Calculated properties

## FE-phase HfO2 (Pca21) with [Y] = 12.5% of cation sites, compensating [V_O] = 3.12% of O sites and the dopants filling consecutive cation c-planes one by one, relaxed lattice, Hf28Y4O62 simulation cell
DFT-PBEsol results
remark: a more distorted form of the stress-free polar phase is lower
average low-frequency dielectric constant at constant strain: 22.5
static dielectric constant along the long a axis at fixed strain: 19.9
static dielectric tensor component ε22 at constant strain: 23.6
static relative permittivity εr along the polar c-axis at constant strain: 24.0

## Ni2NbSn in Fm-3m, r2SCAN structure
r²SCAN + Boltzmann transport with a constant mean free path results
remark: not checked against measurements; the lattice has imaginary phonons at 295 K in one or more functionals
orbital magnetoresistance with the field perpendicular to the current (three-axis average, field × mean free path = 100 T nm): 0.27 %
orbital magnetoresistance with the field perpendicular to the current (three-axis average, field × mean free path = 1000 T nm): 10 %
longitudinal Lorentz-force magnetoresistance Δρ/ρ0 (three-axis mean, B × mean free path = 100 T nm): 0.25 %
longitudinal Lorentz-force magnetoresistance Δρ/ρ0 (three-axis mean, B × mean free path = 1000 T nm): 10 %

## gaseous Rh(allyl)(CO)⁻, doublet, anion of: (allyl)(carbonyl)rhodium
ωB97X-D3(BJ) results
Hirshfeld charge of the rhodium atom: -0.09 e
allyl ligand charge (Hirshfeld): -0.52 e
carbonyl ligand Hirshfeld charge q(CO): -0.38 e
Hirshfeld spin population on the Rh atom: 0.65
Hirshfeld spin population on the allyl ligand: 0.18
Hirshfeld fragment spin population ρ_spin of the carbonyl ligand: 0.16

## pristine W(110), reaction [C4H10O3P]* + MoCl5 → Cl* + [C4H10O3P]MoCl4* at a full inhibitor layer of butylphosphonic acid (bound by BuPO3H2 → PC4H10O3* + ½ H2; 5.4 per nm²), less one molecule per cell,, surface cell area 1.48 nm², p = 10 Pa
transition-state theory on optB88-vdW//r²SCAN+rVV10 results
remark: not checked against measurements; from a constrained structure, not a true saddle; the adsorbed precursor is ionized, so this holds only at about one per cell; the reference layer relaxed to a lower form; the top may be a constrained point on the way into the layer; with estimated vibrations
kB T² d ln k/dT for the reaction from the adsorbed state at 400 °C: 0.44 eV
log10 of the rate constant from the adsorbed state in s⁻¹ at 400 °C: 8.1
base-10 logarithm of the per-site forward rate in s⁻¹ at 400 °C, assuming no reverse reaction: 4.1

## the reaction Co(CH2CHCH)* → Co* + CH2CHCH* on Co/Si-terminated CoSi(100)
harmonic transition-state theory on optB88-vdW//rev-vdW-DF2 results
remark: the same calculation in rev-vdW-DF2 missed its lab check on barriers
log₁₀ of the forward rate constant kf (s⁻¹) at 200 °C: -1.7
log₁₀ of the forward rate constant kf (s⁻¹) at 300 °C: 0.8
log₁₀ of the forward rate constant kf (s⁻¹) at 400 °C: 2.6
lg(k_rev/s⁻¹) at 300 °C, site-normalised, unit coverages: 5.8

## Ag_5 cluster on uncovered β-Mo2N(001), most stable structure located, not reacted with the substrate
r²SCAN+rVV10 results
remark: this method missed its lab check; the slab's magnetism may be an artefact
Eb/n relative to isolated adatoms (positive = attractive): 0.20 eV
detachment energy of one atom to an isolated adatom: 0.56 eV
formation energy per atom relative to the bulk metal: 0.14 eV
binding energy per atom relative to free atoms (positive = bound): 3.03 eV

## one Al atom on free-standing monolayer 1H-MoSe2 with two Se vacancies, one in each face and as close as they can be, where it lands
r²SCAN+rVV10 results
net Bader charge of Al: 0.49 e
Al magnetic moment (Hirshfeld): 0.02 Bohr magnetons
total magnetic moment: 1 Bohr magnetons
shortest Al–Mo interatomic distance: 3.03 angstrom

## water-induced Si–H bond rupture in SiH(GeH3)2–H, a cluster model for SiGe, in aqueous solution, 3 additional explicit water molecules, pure water, direct pathway without an adduct
LC-ωPBE-D3(BJ)/SMD//B3LYP-D4 results
remark: this method missed its lab check
G_rel of the reactant complex (RC) at 25 °C, with the infinitely separated reactants set to zero: 17.6 kJ mol⁻¹
ΔG‡ vs. separated reactants (Si–O formation, Si–H cleavage, 4 H transfers, 25 °C): 131.1 kJ mol⁻¹
free energy of the product complex with respect to the isolated reactants at 25 °C: -27.2 kJ mol⁻¹

## Si-I, substitutional Y, net magnetization 0 μB (q = +1), 1 μB (q = 0)
HISS results
remark: this method missed its lab check
E(+/0) - E_VBM: 0.34 eV
E_CBM - E(+/0): 1.08 eV

## AlCl3 on an AlN(0001) slab with NH2 on three out of four top Al atoms and NH3 on the others, associative (non-dissociative) adsorption at 1.00 nm⁻²
RPBE-D3//r²SCAN+rVV10 results
remark: not checked against measurements; the slab has an unscreened polarization field
energy of adsorption from half an isolated Al2Cl6 molecule: -1.62 eV

## amorphous HfO2 with 6.7 F/nm², ligand transfer F* + NbCl5 → Cl* + NbFCl4, which hands Cl to a top Hf atom (originally bonded to 5 F and 1 O), A = 1.19 nm² per surface cell
r²SCAN+rVV10 results
remark: one patch of a glass that a learned potential made; the surface is metastable, as it has a lower form
Cl-Hf separation at the saddle point (bond formed in the reaction): 2.55 angstrom
Nb-F separation at the saddle point (bond formed in the reaction): 2.06 angstrom
Nb-Cl separation at the saddle point (bond broken in the reaction): 3.11 angstrom
F–Hf distance at the saddle point, shorter of two bonds broken by the reaction: 2.22 angstrom
F-Hf distance at the transition state, a bond that the reaction breaks, longer of two: 2.31 angstrom
lower bound on the imaginary frequency of the transition state: 65 cm⁻¹

## CH3NC(CH3)NCH2 adsorbate on Ni-terminated δ-Ni2Si(100) (lattice axes b < a < c)
detailed balance with unit sticking on optB88-vdW//rev-vdW-DF2 results
remark: the same calculation in rev-vdW-DF2 missed its lab check on binding energies
log10(kd/s⁻¹) for desorption at 200 °C: -9.6
log10(kd/s⁻¹) for desorption at 300 °C: -4.7
log10(kd/s⁻¹) for desorption at 400 °C: -1.3

## bare RuAl(110), F atom (in F4W; bonded to W, and to Al of the surface) of reacted WF6 (split into F4W (on Al and Ru) and 2 × F (on Al and Ru)), coverage 1.00 per nm²
r²SCAN+rVV10 results
remark: other products may be lower
F–W bond length: 2.01 angstrom
F(adsorbate)-Al(surface) bond distance: 1.96 angstrom
z coordinate relative to the highest non-hydrogen atom of the slab without adsorbate: 2.1 angstrom

## the reaction cyclo[C(CHCH)CHCHCHCH]* → cyclo[C(CHC)CHCHCHCH]* + H* on Rh(111)
rev-vdW-DF2 results
remark: not checked against measurements
ΔE_rxn (species adsorbed separately): 0.00 eV

## the aqueous cleavage of the Ge-Ge bond of GeH2(OH)-GeH3 (a cluster model of germanium) by HF2⁻, 3 further explicit waters, etchant at 1 mol/L, an alternative to the lowest path found, associative path
ωB97M-V/SMD//B3LYP-D4 results
remark: this method missed its lab check; ωB97M-V's barriers for Ge and SiGe are far above those from measured etch rates
ΔG‡(25 °C, largest rise from reactants or any earlier minimum): 123.8 kJ mol⁻¹

## nitrogen substituting for oxygen in amorphous gallium zinc oxide with Ga:Zn = 5:1, charge -1, as a nitride ion, with N bonded to Ga at 1.84 Å, Ga at 1.87 Å, Zn at 1.95 Å, Ga at 2.03 Å
DFT (r2SCAN) results
remark: a learned potential made the glass
highest harmonic vibrational frequency of the defect atoms (host fixed): 747 cm⁻¹
QTAIM charge of that N atom: -1.63 e

## C interstitial in the (131) twin boundary of TiSi2 with the C54 structure, Γ = 1/0.73 atoms/nm², orthorhombic axes labelled so that a < b < c
DFT (r2SCAN) results
remark: not checked against measurements
ΔW_sep per solute atom (Rice-Wang), as-cleaved solute site, negative for embrittlement: 0.06 eV
change in work of separation per area, solute retained at the site exposed by cleavage: 0.01 J/m^2
energy to move an interstitial solute from bulk TiSi2 to the free surface, solute as found on cleavage (negative if bound): -1.23 eV

## slab model of the orthorhombic Pca21 Hf0.5Zr0.5O2 (010) surface (free-standing, 8 cation layers), spontaneous polarization along c, Hf and Zr on alternating atomic planes, 2:1 F-for-O exchange, 2 O replaced per 27 Å² of each surface
r²SCAN+rVV10 results
remark: not checked against measurements; the k-mesh can miss a band edge
electron affinity E_vac − EC (bulk EC, avg. of both faces): 3.24 eV

## adlayer of (CH3)3CN on the Si-terminated (110) surface of Mo5Si3, lateral cell area: 1.68 nm²
optB88-vdW//rev-vdW-DF2 results
remark: not checked against measurements; the surface itself rearranges; at best metastable in rev-vdW-DF2; a forced packing, past saturation
E_f/adsorbate (mean) at 5.4 per nm², gas references CH4, NH3 and H2: 3.29 eV

## gas-phase reaction LaCl3(py) → LaCl3 + pyridine, py: pyridine
r²SCAN-D4//PBE0-D3(BJ) results
remark: not checked against measurements
BDE_298: 124.3 kJ mol⁻¹

## gaseous GaH(OH)2, name: hydridodihydroxogallium
r²SCAN-D4//ωB97X-D3(BJ) results
remark: not checked against measurements
vertical ionization energy: 10.78 eV
adiabatic ionization energy: 10.22 eV
adiabatic electron affinity (AEA): 0.36 eV
negative-ion vertical detachment energy: 1.37 eV

## conversion of ZnI* + H* to Zn* + HI* over the molybdenum (110) surface
RPBE//rev-vdW-DF2 results
remark: this method puts whole depositions too far uphill; a bond is so stretched that an adsorbate may be little more than its pieces
ΔE_rxn (species adsorbed separately): 2.10 eV

## Ru(0001) (bare) versus SiOCH, represented by methylated amorphous SiO2 with 2.8 Si–CH3 and 1.4 OH per nm², initial uptake of bis(ethylcyclopentadienyl)ruthenium after the inhibitor 2,2,6,6-tetramethyl-3,5-heptanedione (enol) (100 Pa; a layer with a one-molecule gap in each cell wherever it stays), precursor supplied at 10 Pa
transition-state theory on r²SCAN+rVV10 (no better than guessing on published processes) results
remark: this method missed its lab check on sticking probabilities; first steps on ideal surfaces, not a film's selectivity; one patch of a glass that a learned potential made; the limits are for a further step that takes 1 s or no time; the slab may have a lower form; this approach missed its lab check on selectivity; uptake on Ru(0001) is rough; uptake on SiOCH may be too high
lower bound on the orders of magnitude by which uptake is faster on Ru(0001) than on SiOCH at 150 °C: 18.8
upper limit of log10(R_Ru(0001)/R_SiOCH) for uptake at 150 °C: 22.8

## HI adsorbed on Si-terminated ZrSi2(021) (axes c < a < b)
detailed balance with unit sticking on rev-vdW-DF2 results
remark: this method missed its lab check on binding energies
log10(kd/s⁻¹) for desorption at 200 °C: 10.2
log10(kd/s⁻¹) for desorption at 300 °C: 11.0
log10(kd/s⁻¹) for desorption at 400 °C: 11.5

## (Sr, F) co-doped rutile TiO2 with 1 Sr replacing Ti and 2 F replacing O in 8 formula units, clamped single-domain crystal at 0 K, lowest-energy atomic arrangement found, optimized at zero stress, space group Imm2, referred to ideal rutile axes a ≤ b
DFT (LDA) results
remark: the same calculation in r2SCAN+rVV10 missed its lab check; undoped rutile TiO2 comes out much too soft
effective dielectric constant along the b axis over a ±1 MV/cm field range: 33.4
polarisation response to a 1 MV/cm field along b, in the less polarisable sense: 2.84 μC/cm2
stored energy density U under an electric field of 1 MV/cm in the less polarizable sense along b: 1.41 J/cm³
field-induced polarization at 1 MV/cm along b in the softer sense: 2.90 μC/cm2
energy storage density at 1 MV/cm along b, in the softer direction: 1.44 J/cm³

## Ni-site Cu in the Σ5 (310)/[001] symmetric tilt GB of NiAl with the CsCl structure, areal solute density 3.86 atoms/nm²
LAK + Landauer transport results
remark: the same calculation in r2SCAN missed its lab check on pure metals' clean boundaries; may not be converged
impurity-induced excess boundary resistance (resistance × area): 0.029 fΩ m²
AR: 0.624 fΩ m²
1 − T̄ (T̄ = mean electron transmission probability): 38.4 %
conductance per area from the Landauer formula: 0.6151 ×10¹⁵ S/m²

## gas-phase reaction CH3C(CH2)OH → CH3CCH + H2O
RPBE//PBE0-D3(BJ) results
remark: not checked against measurements
ΔH_rxn at 298 K: 107.4 kJ mol⁻¹

## AuAl2 in Fm-3m
RPBE + defect scattering theory results
remark: not checked against measurements; spin-orbit coupling would change it
off-stoichiometry residual resistivity coefficient per at.% Au excess, for Au atoms occupying Al sites at low defect concentration: 4.50 μΩ·cm
off-stoichiometry residual resistivity coefficient per at.% Al excess, for Al atoms occupying Au sites at low defect concentration: 2.26 μΩ·cm

## RuF2⁺ → F⁺ + RuF in the gas phase
ωB97M-V//ωB97X-D3(BJ) results
remark: not checked against measurements
dissociation energy at 0 K: 12.18 eV

## the reaction cyclo[C(CCH2)CHCHCHCH]* → cyclo[C(CCH2)CCHCHCH]* + H* on Ru/Si-terminated CsCl-type RuSi(110)
optB88-vdW//rev-vdW-DF2 results
remark: the same calculation in rev-vdW-DF2 missed its lab check; the barrier may be too low, as DFT didn't follow the whole path
intrinsic activation energy of the surface step, from the adsorbed reactant: 0.91 eV
apparent activation barrier, referenced to the gas-phase reactant: -1.44 eV

## BaPd2P4 in I4/mmm, r2SCAN structure
PBEsol + Boltzmann transport with a constant mean free path results
remark: the same calculation in r2SCAN missed its lab check
initial slope dρ_H/dB of the ordinary Hall resistivity for B ∥ a at 295 K (negative if electron-like): 7.69 ×10⁻¹⁰ m³/C
ordinary Hall coefficient R0 in the low-field limit (T = 295 K, H ∥ c, negative for electrons): 14.3 ×10⁻¹⁰ m³/C
ordinary RH at 295 K (low-field limit, directional average, negative if electron-like): 9.90 ×10⁻¹⁰ m³/C

## SiC in P63mc, (4,2) stacking fault on (0001), 4H polytype, Zhdanov symbol read in the direction of the Si-terminated face
PBEsol on r²SCAN geometries results
potential energy offset for electrons across the fault, cation-face side minus anion-face side: -0.125 eV